Cs2RbNpBr6 (P21/c)
functional: r2SCAN+U
μ_0M: 0.11 T

Cs2BaU2Se7 (I4/mmm, No. 139)
functional: r2SCAN+rVV10
modulus of the barium nuclear quadrupole coupling e²Qq/h: 2.77 MHz
position of the highest-frequency peak in the barium NQR spectrum: 1.38 MHz

Cu2GaRuO4 (P-3m1, No. 164)
functional: r2SCAN
Cu 3d orbital occupancy per atom: 9.6
band center ε_3d − E_VBM of occupied Cu states: -2.24 eV
Ga 4s orbital occupancy per atom: 0.5
band center ε_4s − E_VBM of occupied Ga states: -8.24 eV
Ga 4p orbital occupancy per atom: 0.7
band center ε_4p − E_VBM of occupied Ga states: -6.20 eV

δ′-NbN (P63/mmc)
functional: r2SCAN
Re(ε) at 633 nm: 20
ε_2 at 633 nm: 14

BaCaZnSb2 (Cmc21)
functional: r2SCAN+rVV10
calculated lowest direct bandgap: 0.55 eV
calculated fundamental gap including spin–orbit effects: 0.19 eV

Cr2NiRh (P4/mmm, No. 123)
functional: r2SCAN
position of the reflectivity dip: 660 nm
dip reflectivity R_dip: 51 %

SrAl2As2 (P2/m, No. 10)
functional: r2SCAN shifted to the HSE06 gap
real part of the refractive index for E ∥ b at 589 nm: 3.57
refractive index at 589 nm at 27° to the c axis: 3.63
principal refractive index at 589 nm (20° from a): 3.79

Y6P2SeS3 (C2/m, No. 12)
functional: r2SCAN
unscreened Drude plasma frequency ħω_p: 4.12 eV
minimum unscreened plasma energy over polarizations: 3.53 eV
lowest bulk plasmon energy: 2.17 eV
transparency bandwidth above the plasmon resonance: 0.27 eV
localized surface plasmon resonance quality factor −ε_1/ε_2 at 633 nm: 1.5
total solar absorptance of an opaque surface: 40 %

NiInGe (F-43m, No. 216)
functional: r2SCAN
position of the reflectivity dip: 700 nm
dip reflectivity R_dip: 46 %

CaAgSb (F-43m, No. 216)
functional: r2SCAN+rVV10 shifted to the HSE06 gap
α_direct at λ = 589 nm: 27 per μm
ideal solar conversion efficiency of a 0.5 micron thick PV cell without phonon-assisted absorption: 13.2 %

BaPr2CoS5 (I4/mcm, No. 140)
functional: r2SCAN
remark: 4f levels left out
calculated bandgap: 1.09 eV

SrVCoAs2 (I-4m2, No. 119)
functional: r2SCAN
mean Bader effective charge Q_B of Sr: 1.46 e
mean Bader effective charge Q_B of V: 1.10 e
mean Bader effective charge Q_B of Co: 0.09 e
mean Bader effective charge Q_B of As: -1.32 e

Ba4AsN (P2/m, No. 10)
functional: r2SCAN+rVV10
mean atomic volume: 43.2 Å³ per atom

RuGe2 (C2/m)
functional: r2SCAN
volume-specific absorption cross-section σ_abs/V of a small sphere in H₂O (400–700 nm): 6.0 μm²/μm³
volume-specific absorption cross-section σ_abs/V of a small sphere in H₂O (700–1350 nm): 1.5 μm²/μm³

Sc4Al3Sn (Pmm2, No. 25)
functional: r2SCAN
Re(ε) at 633 nm: 0.59
ε_2 at 633 nm: 14

CaTiW(PO4)3 (Cc, No. 9)
functional: r2SCAN+U
incompressibility: 136 GPa

ScMn3Ni8 (P3m1)
functional: r2SCAN
ρ × λ (worst axis): 16.7 ×10⁻¹⁶ Ω m²
spin polarization P of the electric current: 66 %

CsPtNpS3 (Cmcm, No. 63)
functional: r2SCAN+rVV10
total magnetic moment per atom: 0.44 μB per atom

CsTlBe2F8 (C2/m)
functional: r2SCAN shifted to the HSE06 gap
refractive index extrapolated to infinite wavelength: 1.44
high-frequency relative permittivity: 2.07
index of refraction at 589 nm: 1.45
birefringence in the long-wavelength limit: 0.016
birefringence Δn at 589 nm: 0.017
ν_d: 60

Y6SbAs2P3 (C2/m, No. 12)
functional: r2SCAN
11 component of the elastic stiffness tensor in Voigt notation: 181 GPa
12 component of the elastic stiffness tensor in Voigt notation: 30.7 GPa
13 component of the elastic stiffness tensor in Voigt notation: 32.9 GPa
22 component of the elastic stiffness tensor in Voigt notation: 150 GPa
23 component of the elastic stiffness tensor in Voigt notation: 63.2 GPa
33 component of the elastic stiffness tensor in Voigt notation: 150 GPa

Pd4AuSb (C2/m, No. 12)
functional: r2SCAN
perceptual lightness L*: 82
CIELAB a*: 1
color parameter b*: 6
CIE 1976 a,b chroma: 6

Ag8Zn2In (C2/m, No. 12)
functional: r2SCAN
ρ × λ (worst axis): 11.7 ×10⁻¹⁶ Ω m²

BaSm2S4 (Pnma, No. 62)
functional: r2SCAN+rVV10
ΔH_f: -2.48 eV atom⁻¹

CaNiF4 (I4/mcm)
functional: r2SCAN+U
mean Bader effective charge Q_B of Ca: 1.70 e
mean Bader effective charge Q_B of Ni: 1.51 e
mean Bader effective charge Q_B of F: -0.80 e